Formula & Functional & Remark & Result \\
\hline
In0.5625Al0.4375As0.9375Sb0.0625–In0.3125Al0.0625Ga0.625As heterointerface grown on GaP0.3125Sb0.6875(001) & HSE06 + SOC & - & conduction band offset (In0.3125Al0.0625Ga0.625As relative to In0.5625Al0.4375As0.9375Sb0.0625) -0.299 eV; valence band offset (In0.5625Al0.4375As0.9375Sb0.0625 relative to In0.3125Al0.0625Ga0.625As) -0.191 eV; theoretical energy gap of In0.5625Al0.4375As0.9375Sb0.0625 1.168 eV; theoretical energy gap of In0.3125Al0.0625Ga0.625As 0.678 eV \\
Ru7B3(0001)/NaTmS2(0001) & r²SCAN+rVV10 with HSE06 band edges & this method failed a lab check: a barrier's change between two metals on one substrate; 4f levels left out & n-SBH 0.73 eV; p-SBH 2.43 eV \\